First-principles data

Crystal & Space group & Theory & Remark & net magnetic moment μ [Bohr magnetons per atom] \\
\hline
HfSnMoTe6 & P1 & r2SCAN+rVV10 & - & 0.00 \\
La5Ni2As & Cc & r2SCAN meta-GGA & - & 0.00 \\
RbFe5Ti5F36 & P2/m & r2SCAN+U & - & 0.00 \\
La7V8O24 & P1 & r2SCAN meta-GGA & the magnetic order is undecided & 0.08 \\
CaMg5Bi3 & C2/c & r2SCAN meta-GGA & - & 0.00 \\
SrAcFePaO6 & Pc & r2SCAN+U & the magnetic order is undecided & 0.00 \\
Cr8B & P63mc & r2SCAN meta-GGA & - & 0.00 \\
ZnSi2O5 & P6/mmm & r2SCAN meta-GGA & - & 0.00 \\
HfSn2 & P4/mmm & r2SCAN meta-GGA & - & 0.00 \\
HgGe2Bi2 & P-3m1 & r2SCAN+rVV10 & - & 0.00 \\
Ba3ZrO5 & P4/mmm & r2SCAN meta-GGA & - & 0.00 \\
Cu4Bi2O & P1 & r2SCAN+rVV10 & - & 0.00 \\